Calculated properties

Calculations on IrAl3 (#194) with r2SCAN+SOC (remark: The undoped crystal's own electrons and holes change the coefficient by 10 μV/K or more up to 10²¹ per cm³ at 300 K, up to 10²¹ at 600 K and up to 10²¹ at 900 K, and the second set's often at heavier doping and lower temperature too. Those values, of which some even have their sign reversed, hang on the overlap, and on giving electrons and holes the same relaxation time. HSE06 gives these bands no gap) yield an intrinsic S_aa(300 K) of 2 μV K⁻¹, an intrinsic S_aa(600 K) of 6 μV K⁻¹, an intrinsic S_aa(900 K) of 10 μV K⁻¹, an intrinsic Seebeck coefficient along the c axis at room temperature of -15 μV K⁻¹, an intrinsic Seebeck coefficient along the c axis at 600 K of -28 μV K⁻¹ and an intrinsic Seebeck coefficient along the c axis at 900 K of -37 μV K⁻¹.

Calculations on SbS2 (C2/m) with HSE06+SOC yield an intrinsic thermopower along the most conductive direction at 900 K of -502 μV K⁻¹, an intrinsic S at T = 900 K along the principal axis with the second-largest σ of -66 μV K⁻¹ and an intrinsic S at T = 900 K along the principal axis with the smallest σ of -50 μV K⁻¹.